Simulation summary

Formula & Space group & Case & Method & Result & expt. \\
\hline
15R-zinc sulphide & - & - & HSE & calculated lowest direct bandgap 3.337 eV; harmonic mean of the directional hole effective masses 0.437 m_0 & ZnS (phase not stated): hole mass = 0.59 m_e; ZnS (zinc blende, F-43m): band gap = 3.68 eV (direct, bulk) \\
orthorhombic HgPbSe$_{2}$ & No. 38 & at 2 gigapascals & r2SCAN+rVV10 & atomic volume 25.1 Å³ per atom & - \\
InCrO2 & C2/m & - & MS-B86bl & net magnetization 0.00 Bohr magnetons per atom & - \\
rhombohedral Ca$_{2}$ReRh$_{3}$ & No. 166 & - & GGA-PBEsol & ΔH$_{f}$ -0.25 eV/atom & - \\